Simulation summary

formula, symmetry, case, method, result
RuAl2, Fddd, T/K = 600, r2SCAN meta-GGA, a-axis lattice thermal conductivity 8.9 W/m·K; b-direction phonon thermal conductivity kph 7.7 W/m·K; κL along c 9.0 W/m·K
BiSiF7, P21, holes, HSE06 with spin–orbit coupling, peak τ-scaled power factor σS²/τ at room temperature 8.7 ×10¹⁰ W/(m K² s); peak τ-scaled power factor σS²/τ at 600 K 17 ×10¹⁰ W/(m K² s); peak τ-scaled power factor σS²/τ at 900 K 20 ×10¹⁰ W/(m K² s)